formula	system	method	remark	result
cleavage of the Al–CH3CH(CH2)CH3 bond in adsorbed Al(CH3CH(CH2)CH3)F2, yielding AlF2* + CH3CH(CH2)CH3*, on Al/Ni-terminated NiAl(110)	-	rev-vdW-DF2	this method missed its lab check	forward barrier E_a,fwd, referenced to the adsorbed reactant 0.87 eV; apparent activation barrier, referenced to the gas-phase reactant -1.04 eV
decomposition of surface-bound C2H2 to surface-bound CHC and H on Mo(110) with 10.7 coadsorbed O atoms per nm²	surface cell area 1.12 nm²	optB88-vdW//rev-vdW-DF2	the same calculation in rev-vdW-DF2 missed its lab check on clean surfaces' barriers; the layer has a lower arrangement that the search missed; the layer rearranges into a higher form than its reference, and a lower one may exist	forward barrier E_a,fwd, referenced to the adsorbed reactant 1.61 eV; transition-state destabilization relative to the clean surface, both energies referenced to the gas (positive = less stable) 1.22 eV
the reaction Rh(cod)* → Rh(cyclo[CH2CH2CHCHCH2CHCHCH])* + H* on Rh(111)	cod: 1,5-cyclooctadiene	optB88-vdW//rev-vdW-DF2	the same calculation in rev-vdW-DF2 missed its lab check	forward barrier E_a,fwd, referenced to the adsorbed reactant 1.06 eV
the reaction TaCp(CO)4* → TaCp(CO)3* + CO* on Al-terminated Al3Ta(110) precovered with 17.2 Al per nm²	1.86 nm² cell	r2SCAN+rVV10//rev-vdW-DF2	the same calculation in rev-vdW-DF2 missed its lab check on clean surfaces' barriers	forward barrier E_a,fwd, referenced to the adsorbed reactant 0.86 eV; apparent activation barrier, referenced to the gas-phase reactant 0.22 eV; transition-state destabilization relative to the clean surface, both energies referenced to the gas (positive = less stable) 0.87 eV
the reaction SiH3CH3* → SiH2CH3* + H* on Ru/Si-terminated CsCl-type RuSi(110)	-	RPBE//rev-vdW-DF2	it probably has a faster way to split	forward barrier E_a,fwd, referenced to the adsorbed reactant 0.40 eV; apparent activation barrier, referenced to the gas-phase reactant -0.48 eV
the reaction BO* → B* + O* on Ni-terminated δ-Ni2Si(100) (axes b < a < c)	-	rev-vdW-DF2	this method missed its lab check	forward barrier E_a,fwd, referenced to the adsorbed reactant 2.06 eV
decomposition of surface-bound CH to surface-bound carbon and hydrogen atoms on nickel/silicon-terminated NiSi(111)	-	RPBE//rev-vdW-DF2	-	forward barrier E_a,fwd, referenced to the adsorbed reactant 1.78 eV
CH3N* → CH3* + N* on Ir(111)	-	rev-vdW-DF2	this method missed its lab check	forward barrier E_a,fwd, referenced to the adsorbed reactant 1.76 eV
the reaction Ti(NH3)I2* → Ti(NH2)I2* + H* on N/Ti-terminated TiN(100)	-	RPBE//rev-vdW-DF2	-	forward barrier E_a,fwd, referenced to the adsorbed reactant 0.78 eV
the reaction PF* → F* + P* on Si-terminated tetragonal MoSi2(112)	-	RPBE//rev-vdW-DF2	-	forward barrier E_a,fwd, referenced to the adsorbed reactant 0.44 eV
the reaction Ta(NH2)* → Ta* + NH2* on N-terminated ε-TaN(10-11)	-	r2SCAN+rVV10//rev-vdW-DF2	the same calculation in rev-vdW-DF2 missed its lab check	forward barrier E_a,fwd, referenced to the adsorbed reactant 1.07 eV
formation of HCHO* and H* from adsorbed CH2OH on (010)-oriented ScSi with Sc/Si surface termination (Miller indices for c < a < b)	-	r2SCAN+rVV10//rev-vdW-DF2	the same calculation in rev-vdW-DF2 missed its lab check	forward barrier E_a,fwd, referenced to the adsorbed reactant 0.77 eV
reaction Ru(C2H5)Cp(CO)2* → Ru(C2H5)(CO)2* + (Cp)* on Ru(0001)	-	RPBE//rev-vdW-DF2	DFT didn't follow the whole path	forward barrier E_a,fwd, referenced to the adsorbed reactant 0.68 eV; apparent activation barrier, referenced to the gas-phase reactant 0.33 eV
the reaction CHNH* → CNH* + H* on Si/Ti-terminated Ti5Si3(0001)	-	optB88-vdW//rev-vdW-DF2	the same calculation in rev-vdW-DF2 missed its lab check; the program warned about an electronic state; the barrier may be too low, as DFT didn't follow the whole path	forward barrier E_a,fwd, referenced to the adsorbed reactant 1.14 eV
conversion of cyclo[CH(SiCl)CHCHCHCH]* to cyclo[CH(Si)CHCHCHCH]* + Cl* over IrSi(011) (Si-terminated, axes chosen so that b < a < c)	-	RPBE//rev-vdW-DF2	the saddle is mainly another motion than the bond's breaking	forward barrier E_a,fwd, referenced to the adsorbed reactant 0.47 eV
CH3CH2CHC* → CH3CHCHC* + H* on the Si-terminated C54-TiSi2(111) surface	-	optB88-vdW//rev-vdW-DF2	the same calculation in rev-vdW-DF2 missed its lab check	forward barrier E_a,fwd, referenced to the adsorbed reactant 1.10 eV
CH3OH* → CH3* + OH* step on Si-terminated RhSi(011), MnP prototype, with b < a < c	-	RPBE//rev-vdW-DF2	a structure isn't fully relaxed	forward barrier E_a,fwd, referenced to the adsorbed reactant 1.13 eV; apparent activation barrier, referenced to the gas-phase reactant 0.81 eV
reaction CoO(Cp)* → CoO* + (Cp)* on Co(0001)	-	rev-vdW-DF2	this method missed its lab check; the saddle has no imaginary mode on a rigid slab; the barrier may be far too high, as the path may not begin at the reactant's lowest pose	forward barrier E_a,fwd, referenced to the adsorbed reactant 0.78 eV
cleavage of iodine from surface-bound TaI3, with TaI2 and I both staying adsorbed, on TaSi2(10-12) terminated by silicon	-	optB88-vdW//rev-vdW-DF2	the same calculation in rev-vdW-DF2 missed its lab check; the surface itself rearranges	forward barrier E_a,fwd, referenced to the adsorbed reactant 0.19 eV
elementary step SiHF3* → SiF3* + H* at the Co/Si-terminated (100) surface of CoSi	-	optB88-vdW//rev-vdW-DF2	the same calculation in rev-vdW-DF2 missed its lab check	forward barrier E_a,fwd, referenced to the adsorbed reactant 0.21 eV; apparent activation barrier, referenced to the gas-phase reactant -0.94 eV
fragmentation of surface-bound CH2NH2 into surface-bound CH2 and NH2 on the (001) face of beta-Mo2N terminated by molybdenum and nitrogen	-	optB88-vdW//rev-vdW-DF2	the same calculation in rev-vdW-DF2 missed its lab check; the program warned about an electronic state	forward barrier E_a,fwd, referenced to the adsorbed reactant 1.20 eV
the reaction CCC* → C2* + C* on Si-terminated TiSi(210) (axes b < c < a)	-	RPBE//rev-vdW-DF2	the surface itself rearranges	forward barrier E_a,fwd, referenced to the adsorbed reactant 2.20 eV
cleavage of chlorine from surface-bound SiH3Cl, with SiH3 and Cl both staying adsorbed, on CoSi2(111) terminated by silicon	-	RPBE//rev-vdW-DF2	the reactant is unbound in this method, so this means little	forward barrier E_a,fwd, referenced to the adsorbed reactant 1.00 eV
CH2NC(CH3)NC* → CHNC(CH3)NC* + H* on Ni(111)	-	rev-vdW-DF2	this method missed its lab check	forward barrier E_a,fwd, referenced to the adsorbed reactant 0.50 eV
reaction Al(N(CH3)2)2(EtCp)* → Al(N(CH3)2)(EtCp)* + N(CH3)2* on Al-terminated RuAl(100)	-	r2SCAN+rVV10//rev-vdW-DF2	the same calculation in rev-vdW-DF2 missed its lab check	forward barrier E_a,fwd, referenced to the adsorbed reactant 1.00 eV; apparent activation barrier, referenced to the gas-phase reactant -2.27 eV
Si3H8* ⟶ SiH3SiH2SiH2* + H* at the Si-terminated (011) facet of PtSi (lattice constants b < a < c)	-	optB88-vdW//rev-vdW-DF2	the same calculation in rev-vdW-DF2 missed its lab check	forward barrier E_a,fwd, referenced to the adsorbed reactant 0.37 eV; apparent activation barrier, referenced to the gas-phase reactant -0.22 eV
W(C2H5)F* → W(C2H5)* + F* on W(110)	-	r2SCAN+rVV10//rev-vdW-DF2	the same calculation in rev-vdW-DF2 missed its lab check	forward barrier E_a,fwd, referenced to the adsorbed reactant 1.14 eV
elementary step HCO* → CH* + O* at the Al/Ir-terminated (110) surface of IrAl	-	r2SCAN+rVV10//rev-vdW-DF2	the same calculation in rev-vdW-DF2 missed its lab check	forward barrier E_a,fwd, referenced to the adsorbed reactant 1.10 eV
the reaction Al(CH3CH(CH2)CH3)(Me-amd)* → Al(Me-amd)* + CH3CH(CH2)CH3* on Al-terminated θ-CuAl2(001)	Me-amd: N,N'-dimethylacetamidinate	optB88-vdW//rev-vdW-DF2	the same calculation in rev-vdW-DF2 missed its lab check	forward barrier E_a,fwd, referenced to the adsorbed reactant 0.77 eV
CH2C(ads) → CHC(ads) + H(ads) on HfSi(210) (Si termination, b < c < a setting)	-	rev-vdW-DF2	this method missed its lab check	forward barrier E_a,fwd, referenced to the adsorbed reactant 1.04 eV
the reaction CH3CH(CH3)NC(CH2)NCH(CH3)CH3* → CH3CH(CH3)NCCH2* + CH3CH(CH3)N* on Si-terminated NiSi2(111)	-	rev-vdW-DF2	this method missed its lab check	forward barrier E_a,fwd, referenced to the adsorbed reactant 0.98 eV